DFT results

The N-vacancy pair (N<sub>O</sub>–V<sub>O</sub>) in alpha-tin monoxide (q = -1, point group C1, approximately C2) was studied in HSE06 at r²SCAN's lattice, where its mean N–Sn distance (defect N to 4 Sn neighbours) equals 2.170 Å.